DFT results

We ran hybrid DFT (HSE06) on Zn3SeS2 (Cc) and found that its theoretical direct band gap is 2.90 eV, its theoretical SOC-corrected band gap is 2.83 eV, its density is 4.48 g/cc and its ΔE vs. competing phases is 6 meV/atom.
We ran hybrid DFT (HSE06) on Ti2CaO5 (Pmmn) and found that its theoretical direct band gap is 4.91 eV, its density is 3.44 g/cc and its ΔE vs. competing phases is 11 meV/atom.
When silver aluminate (AgAlO2) (P63/mmc) is calculated with r2SCANh, the theoretical direct band gap is 3.92 eV, the density is 6.33 g/cc and the ΔE vs. competing phases is -52 meV/atom.
When InHg2CuS4 (I-4) is calculated with hybrid DFT (HSE06), the theoretical direct band gap is 0.67 eV and the theoretical SOC-corrected band gap is 0.65 eV.